{"compound": "Ge8S3Te5", "space_group": "Cm", "system": "neutral S-on-Ge antisite (site 3 of 5), 32-atom cell, from the pure elements", "method": "PET-OMAD-S (machine-learned potential)", "E_f [eV]": 1.2}
{"compound": "hexagonal N1 Sc2 Sn1", "space_group": "P63/mmc", "system": "neutral Sn_{i} defect, 32 atoms per supercell, pure elements as reference", "method": "r2SCAN", "E_f [eV]": 6.3}
{"compound": "Hf5Bi4", "space_group": "I4/m", "system": "neutral Hf vacancy (13-fold site), 27-atom cell, Bi-rich", "method": "r2SCAN", "E_f [eV]": 1.0}
{"compound": "trigonal As1 Bi2 Hf4 P1", "space_group": "P-3m1", "system": "neutral P_{i} defect, 32 atoms per supercell, pure elements as reference", "method": "MACE-MPA-0 (machine-learned potential)", "E_f [eV]": 1.6}